{"compound": "Sr2TiRuO6", "space_group": "P4/mmm", "system": "+2.4% biaxial strain in the (100) plane, other dimensions held", "method": "PBEsol", "calculated band gap [eV]": 0.00}
{"compound": "PbHgSe2", "system": "free-standing 2D crystal, -1.5% biaxial strain in its plane", "method": "PBEsol", "mean electron effective mass [m_e]": 0.08}
{"compound": "Ga7AlP8", "space_group": "P3m1", "system": "-1% biaxial strain in the (0001) plane", "method": "GFN1-xTB (tight binding)", "volume [Å³/atom]": 22.0}
{"compound": "NbWAl10", "space_group": "P312", "system": "+1.5% biaxial strain in the (0001) plane", "method": "LDA", "remark": "doubtful", "density of states within about 0.4 eV of the Fermi level [states/eV per atom]": 0.313}
{"compound": "Fe9CoPtPd", "space_group": "Pm", "method": "LDA (VWN)", "density of states within about 0.4 eV of the Fermi level [states/eV per atom]": 0.952, "spin polarisation near the Fermi level [%]": -34.88, "largest spin moment on one atom [μB]": 2.704}
{"compound": "TaCo2Al", "space_group": "P4/mmm", "method": "AM05", "lowest optical phonon at the zone centre (negative if imaginary) [cm⁻¹]": 144.3}
{"compound": "Cs2VO3F", "space_group": "Pnma", "method": "PBE+U", "volume [Å³/atom]": 23.7}
{"compound": "VSnS4", "space_group": "P-3m1", "system": "on the lattice of VSnSe4", "method": "LDA", "net magnetic moment [μB/atom]": 0.18}